Computed values

At the r²SCAN level, a Si vacancy near the interface of nitrided SiO2 on the polar faces of 4H-SiC (3.2 Å into the 4H-SiC from interface 1, the Si face, (0001), of 4H-SiC against nitrided SiO2, at a site bonded to 4 C) (remark: one site in one model; the defect moves or rebonds away from this site; its rebonding leaves an atom further out short of a bond; a broken-symmetry spin state; the same calculation in HSE06 missed its lab check) shows a transition level above valence band of 4H-SiC (+1/0) of 1.41 eV.
According to HISS, interstitial O near the interface of Al2O3 on 4H-SiC(0001) (0.4 Å into the amorphous Al2O3 from interface 2, the C face, (000-1), of 4H-SiC against Al2O3, bonded to 1 Al + 1 C at charge +1, bonded to 1 Al + 1 C at charge 0) (remark: one site in one model; the same calculation in HSE06 missed its lab check) has a transition level above valence band of 4H-SiC (+1/0) of 0.13 eV.